Calculated properties

shorted parallel-plate capacitor made of (0001)-oriented WZ AlN and (111)-oriented, niobium-terminated NbN electrodes, tFE = 8 cation layers, NbN (rock salt) strained to the FE, abrupt interfaces, single domain by PBEsol on r2SCAN+rVV10 geometries (remark: the same calculation in HSE06 missed its lab check; an electrode reconstructed) -> electron barrier height for polarization directed away from the interface 2.33 eV, φBn at the interface where P points from the film into the electrode 1.84 eV, Φp (P pointing away from the interface) 1.88 eV, p-type Schottky barrier with polarisation pointing towards the interface 2.37 eV
dissociative electron attachment to gas-phase TaHCl yielding TaH⁻ + Cl by B2GP-PLYP-D3(BJ)//ωB97X-D3(BJ) (remark: not checked against measurements; a ground state's spin is unsure) -> 0 K thermochemical limit for the reaction 4.17 eV
gas-phase dissociative electron attachment e⁻ + ZnEt2(NHMe2) → ZnEt(NHMe2) + C2H5⁻ by r2SCAN-D4//ωB97X-D3(BJ) (remark: not checked against measurements) -> 0 K thermochemical limit for the reaction 3.08 eV
amorphous HfO2 with 6.7 OH per 100 Å² of surface, reaction O-[C3H9Si]* + Ru(EtCp)2 → O-Ru(EtCp)* + [C3H9Si]EtCp (Ru(EtCp)2 = bis(ethylcyclopentadienyl)ruthenium) at a full inhibitor layer of (dimethylamino)trimethylsilane (bound by SiMe3(NMe2) + H* → SiC3H9* + C2H7N; 2.5 per nm²), less one molecule per cell,, at a gas pressure of 10 Pa, in a 1.19 nm² simulation cell by transition-state theory on ωB97M-V//r2SCAN+rVV10 (remark: not checked against measurements; a higher saddle may lie on the way; an unconfirmed saddle; one patch of a glass that a learned potential made; with estimated vibrations) -> log10 of the net turnover frequency in s⁻¹ at 150 °C, neglecting competing reactions -45.7, log10 of the net turnover frequency in s⁻¹ at 250 °C, neglecting competing reactions -37.2, log10 of the net turnover frequency in s⁻¹ at 350 °C, neglecting competing reactions -31.6
solid Cd(C8H20N2)(hfac)2 (C8H20N2 has SMILES CCN(C)CCN(C)CC), molecular crystal, P21/c, Z = 4 (primitive cell), ordered model of the disordered structure by r2SCAN+rVV10//rev-vdW-DF2 (remark: the same calculation in rev-vdW-DF2 missed its lab check on differences between like compounds) -> E_sub (no ZPE or thermal corrections) 156.9 kJ mol⁻¹, enthalpy of sublimation at 298 K, estimated as the static sublimation energy minus 2RT 152.0 kJ mol⁻¹
bare Si(100), with buckled dimers (p(2×2)), gain peak (mostly the antisymmetric deformation of CH3 bonded to N; the 3rd highest in wavenumber of 3 such) in the infrared difference spectrum (after less before, reacting groups only, field normal to the surface, 20 cm-1 line width) of the step Hf(NEtMe)4 → Hf(NEtMe)3* + NEtMe*, 1.2 nm² cell by r2SCAN+rVV10 (remark: not checked against measurements; this method's intensities are noisy on Si and Ge, and weak ones by twofold or more; the product may have lower forms) -> IR band strength gained per cell, quoted for a single line with the same peak height 9.3 km/mol
amorphous phase of In-Ga-Zn-O with 4:1:1 cation stoichiometry, In atom (with a share of the trapped electrons; neighbours O at 2.16, 2.22, 2.25, 2.27 and 2.61 Å; nearest metal In at 2.73 Å; 5.83 Å from the defect) at an O vacancy holding one H (charge -1; as H on metal; the missing O was bonded to 3 In and 1 Zn; nearest metals Zn at 1.6 Å, In at 2.1 Å, In at 2.2 Å, In at 3.6 Å and In at 3.7 Å) by DFT (r2SCAN) (remark: a learned potential made the glass; it may ionize in a larger cell; metals trap two of the electrons, and in HSE06 such forms are almost never as stable as charge +1; includes a lasting rearrangement of the glass) -> defect-induced increase in the s-electron population of the atom's sphere 0.07
HfO2:Si (Pca2₁, Si on 6.25% of cation sites), coherent with the (111) plane of the polar phase at 0% biaxial strain, in its own most stable orientation, one SQS supercell (Hf30Si2O64) by r2SCAN+rVV10 (remark: not checked against measurements) -> shortest pseudocubic lattice parameter 4.980 Å, pseudocubic lattice parameter bpc, with apc ≤ bpc ≤ cpc 5.008 Å, longest pseudocubic lattice parameter 5.282 Å
wurtzite GaN, As_N, q = +1, 1 unpaired spin, defect density 1e20 cm⁻³, RTA at 300 K without phonon-carrier scattering by HSE06 (partly with r2SCAN force constants) + T-matrix and Boltzmann transport (remark: the same calculation in r2SCAN missed its lab check on dopants that give free carriers; the defect's scattering is probably a little low; leaves out scattering by the defect's spin or reorientation; rough, as its electronic state depends on the k-points) -> upper cutoff frequency for 50% of the cumulative phonon thermal conductivity 1.9 THz, phonon mean free path at 50% cumulative thermal conductivity 510 nm
the gas-phase oxidative addition IrCl3 + H2 → IrH2Cl3 by PBE0-D3(BJ) on a saddle from the learned potential OrbMol-v2 (remark: not checked against measurements; DFT didn't confirm this saddle; strong spin-orbit coupling is left out) -> Eel(TS) − Eel(separated reactants) for singlet step 1 of 2 21.3 kJ mol⁻¹
V_O defect in amorphous Ga-Zn oxide, Ga/Zn = 1/2, 156-atom supercell, sample 3 by DD-PBE0 + transition-state theory with r2SCAN prefactors (remark: a learned potential made the glass; not checked against measurements; corrected for the glass's own relaxation) -> log10 of the defect diffusion coefficient in cm²/s for charge state +2 at 100 °C -18.1, log10 of the defect diffusion coefficient in cm²/s for charge state +2 at 200 °C -14.5, log10 of the defect diffusion coefficient in cm²/s for charge state +2 at 300 °C -12.2, log10 of the defect diffusion coefficient in cm²/s for charge state +2 at 400 °C -10.7
fluorinated β-Ga2O3(010), with 11.6 F per nm², reaction Ga* + CH3CN(g) → Ga(CH3CN)* at a top Ga atom (originally bonded to 3 F and 2 O), 1.37 nm² cell by RPBE//r2SCAN+rVV10 (remark: not checked against measurements; the surface is metastable, as it has a lower form) -> ligand-uptake reaction energy -0.73 eV
gas-phase dissociation GaH2(NEt2) → GaH2 + NEt2 by r2SCAN-D4//ωB97X-D3(BJ) (remark: not checked against measurements) -> 0 K bond dissociation energy 3.16 eV
gas-phase dissociation TaCl4(OiPr) → TaCl3(OiPr) + Cl by ωB97M-V//ωB97X-D3(BJ) (remark: not checked against measurements) -> 0 K bond dissociation energy 3.85 eV
OsSi (Pm-3m, No. 221), Os_Si by PBEsol + dilute-defect thermodynamics with r2SCAN vibrations (remark: not checked against measurements; uses lower magnetic states in which it wasn't relaxed) -> log10 ceq (per lattice site) at 400 °C, stoichiometric composition -27.2, log10 of the equilibrium defect concentration per lattice site at 400 °C with 0.2 at.% excess Os -14.5, log10 of the equilibrium defect concentration per lattice site at 400 °C with 0.2 at.% excess Si -40.0
a free-standing (101) film of 8 cation layers cut from polar orthorhombic (Pca21) Hf0.5Zr0.5O2, polar axis c, Hf and Zr in alternate planes, at -1.5% biaxial strain, with 1 × (OH⁻ added on the positive face and H⁺ added on the negative face) per 36 Å² cell by r2SCAN+rVV10 (remark: not checked against measurements) -> mid-film polar off-centering as a proportion of bulk, measured along the bulk off-centering direction 112 %, magnitude of the in-plane cation–anion polar displacement at the film center 0.239 Å, cation off-centring towards the positive face, measured relative to the anions at the film centre 0.236 Å
Si dangling bond (backed by two Si and one O) with added H near the interface of HfO2/SiO2 on Si(001) (model 2), bottom interface Si(001)/SiO2, no. 4, 0.6 Å on the Si side by DFT (r2SCAN) (remark: one site in one model; a lower structure may be missing; the same calculation in HSE06 missed its lab check) -> passivation energy E_pass vs. molecular H2 (EF = Ev + Eg/2 of Si, exothermic if negative) -1.33 eV
free-standing ZrO2 slab (parent phase: antipolar orthorhombic Pbca, orientation: (210), cation layers: 8), 10.1 x 5.3 x 5.1 Å reference cell for hkl, uncovered surfaces by one-shot HSE06 on r2SCAN+rVV10 orbitals and geometries (remark: this method missed its lab check; the k-mesh can miss a band edge) -> E_vac − E_VBM(bulk) averaged over both surfaces 7.01 eV
isolated neutral F–Fe diatomic system, lowest state found, impact parameter b = 0, vs. Ecm by scalar-relativistic CCSD(T) (remark: not checked against measurements) -> minimum internuclear distance at a collision energy of 1000 eV 0.3918 Å, minimum internuclear distance at a collision energy of 3000 eV 0.2454 Å
ferroelectric t-PbTiO3(001) (P4mm) between (001)-oriented platinum plates with no voltage across them, single-domain PbO-terminated slab at -2% biaxial misfit strain, 17 cation layers thick, fcc Pt constrained to the slab's in-plane lattice, abrupt contacts by HSE06 band edges on the r2SCAN+rVV10 line-up (remark: this method missed its lab check) -> electron barrier height for polarization directed away from the interface 2.05 eV, φBn at the interface where P points from the film into the electrode 1.40 eV, Φp (P pointing away from the interface) 0.94 eV, p-type Schottky barrier with polarisation pointing towards the interface 1.60 eV
ZrSi2 (Cmcm), (110) surface, outer planes as cut: Zr/Zr/Si/Si at depths of 0.0/0.8/1.3/2.0 Å, axes: 3.7 × 14.8 × 3.7 Å by optB88-vdW//rev-vdW-DF2 (remark: not checked against measurements) -> electron work function 3.63 eV [measured: ZrSi2 (Cmcm): work function = 3.95 eV]
MgNiGe (Pnma), r2SCAN structure, axes b < a < c by LAK + Boltzmann transport with a constant relaxation time (remark: the same calculation in r2SCAN missed its lab check on Hall coefficients for a constant mean free path; the mean Hall coefficient's sign depends on the scattering that is assumed; so anisotropic that a polycrystal's value can lie far from the mean) -> initial slope dρ_H/dB of the ordinary Hall resistivity for B ∥ a at 295 K (negative if electron-like) 2.53 ×10⁻¹⁰ m³/C, ordinary RH at 295 K (H ∥ b, low-field limit, negative if electron-like) 1.02 ×10⁻¹⁰ m³/C, low-field ordinary RH (295 K, H ∥ c) 1.83 ×10⁻¹⁰ m³/C, low-field ordinary Hall constant at 295 K, averaged over field directions (positive if hole-like) 1.79 ×10⁻¹⁰ m³/C
NV (P-6m2, No. 187), interstitial hydrogen (H_i) diffusion, slowest diffusion direction, in the (001) plane, tunneling neglected by PBEsol + harmonic transition-state theory on rescaled r2SCAN geometries and vibrations (remark: not checked against measurements) -> log10 of the diffusion coefficient in m²/s at 100 °C -30.6, log10 of the diffusion coefficient in m²/s at 400 °C -19.4, log10 of the diffusion coefficient in m²/s at 800 °C -14.2, activation energy for diffusion from the Arrhenius slope at 400 °C 1.86 eV, log10 of the diffusion pre-exponential factor D0 (m²/s) at 400 °C -5.5
amorphous In-Ga-Zn oxide (In:Ga:Zn = 1:1:4), Zn atom (bonded to 4 O; 3.66 Å from the defect) at an O vacancy (charge 0; the missing O was bonded to 1 Ga and 2 Zn; nearest metals Zn at 1.5 Å, Ga at 1.6 Å, Zn at 1.8 Å, Zn at 3.4 Å and In at 3.6 Å) by DFT (r2SCAN) (remark: such values missed their lab check; a learned potential made the glass) -> ⁶⁷Zn C_Q -12.2 MHz, quadrupole asymmetry parameter η 0.17
surface reaction BH2Cl_ads → BH2_ads + Cl_ads on single-crystal Rh(111) by harmonic transition-state theory on RPBE//rev-vdW-DF2 -> log₁₀ of the forward rate constant kf (s⁻¹) at 200 °C 7.3, log₁₀ of the forward rate constant kf (s⁻¹) at 300 °C 8.2, log₁₀ of the forward rate constant kf (s⁻¹) at 400 °C 8.9, log10 of the reverse rate constant in s⁻¹ at 300 °C, per site at unit coverages 6.0, log10 of the reactive sticking probability at 300 °C 0.0
amorphous phase of In-Ga-Zn-O with 5:1:6 cation stoichiometry, Zn atom (bonded to 4 O; 1.90 Å from the defect) at an O vacancy holding one H (charge -1; as H on metal; the missing O was bonded to 1 In, 1 Ga and 2 Zn; nearest metals Zn at 1.9 Å, Ga at 1.9 Å, In at 2.2 Å, Zn at 2.3 Å and Zn at 3.4 Å) by DFT (r2SCAN) (remark: such values missed their lab check; a learned potential made the glass; it may ionize in a larger cell; metals trap two of the electrons, and in HSE06 such forms are almost never as stable as charge +1; the sign means little, as η is near 1) -> ⁶⁷Zn C_Q 35.0 MHz, quadrupole asymmetry parameter η 0.95
GaLiMg2 (Fm-3m, No. 225), cell and coordinates from the r²SCAN meta-GGA by HSE06 + Boltzmann transport with a constant relaxation time (remark: the same calculation in r2SCAN missed its lab check on Hall coefficients for a constant mean free path) -> ordinary Hall effect (OHE) coefficient at 295 K (weak field, negative for electrons) 7.45 ×10⁻¹⁰ m³/C
O vacancy with added H and F near the interface of amorphous Al2O3 on bixbyite In2O3(001), in bixbyite In2O3, 0.0 Å from interface 1 by TASK (remark: one site in one model; the same calculation in HSE06 missed its lab check) -> +2/0 transition level above the VBM of bixbyite In2O3 2.42 eV
bare Pt(111) surface, surface Pt atom (bonded to 9 Pt, and to Mo of the adsorbate; level with the adsorbate-free surface's top heavy atom) beside the adsorbed product of the step MoO2Cl2 → MoO2Cl* + Cl*, at a coverage of 0.94/nm² by RPBE ΔSCF on r2SCAN+rVV10 geometries (remark: its lab check passed, but had no case like this; the program warned about the relaxation's electronic state; the product may have lower forms) -> Pt 4f7/2 binding energy (referenced to the Fermi level, calibrated to one measured line) 70.70 eV, ΔBE(Pt 4f7/2) vs. the substrate peak -0.37 eV
O vacancy with two H inside, in amorphous InGaZnO (cation ratio In:Ga:Zn = 1:3:6) by DFT (r2SCAN) (remark: a learned potential made the glass; not checked against measurements; the RPA puts such levels lower in energy) -> std. dev. of the charge-state transition level ε(+2/0) over sites 0.16 eV, SD of the (+2/0) CTL over sites, with any downhill hop taken in both charge states 0.12 eV
non-crystalline Ga-Zn oxide of metal composition Ga:Zn = 2:1, Zn atom (with a share of the trapped electrons; neighbours O at 1.94, 1.97 and 1.99 Å; nearest metal Ga at 2.49 Å; 2.74 Å from the defect) at interstitial H (charge -1; as a hydroxyl; nearest metals Ga at 2.5 Å, Ga at 2.5 Å, Zn at 2.6 Å, Zn at 2.7 Å and Ga at 3.1 Å) by LAK on r2SCAN geometries (remark: such values missed their lab check; a learned potential made the glass; metals trap two of the electrons, and in HSE06 such forms are almost never as stable as charge +1; includes a lasting rearrangement of the glass) -> ⁶⁷Zn C_Q 11.8 MHz, quadrupole asymmetry parameter η 0.42
an O vacancy near the interface of SiO2 on 4H-SiC(11-20), 1.7 Å into the amorphous SiO2 from interface 2, at a site bonded to 2 Si by HISS (remark: one site in one model; a metastable level in HSE06; the defect moves or rebonds away from this site; the same calculation in HSE06 missed its lab check) -> +2/+1 trap level above the valence band edge of 4H-SiC 1.38 eV, +1/0 trap level above the valence band edge of 4H-SiC 1.41 eV